Crystal; Symmetry; Theory; Remark; Formation energy [eV/atom]
LuTiSn; P4/nmm; PBEsol; -; -0.54
Hf₃Ni; P4/mmm; HSE06; -; -0.14
LaZn2Al2; I4/mmm; MS-PBEl; doubtful: it includes the strain energy of another functional's geometry; -0.48
ZrSn₃Te₅Se₃; P1; LDA; -; -0.36
ordered GaAs₀.₈Sb₀.₂; Imm2; PET-OMat-S (machine-learned potential); -; -0.28
Lu₂AsO₂; I4/mmm; PBEsol; -; -2.68
MoCoAl₂; P4/mmm; MS2; "not the ground state; doubtful"; -0.19
ScGaO₃; R32; r2SCAN; -; -2.91
FeRuB₂; Imm2; r2SCAN; -; -0.13
BeSe₂; C2/m; SCAN+rVV10; -; -0.26
ordered AlP₀.₆As₀.₄; R3m; PBEsol; -; -0.52
Cs₂AgTlCl₂F₄; I4/mmm; PBEsol; -; -1.78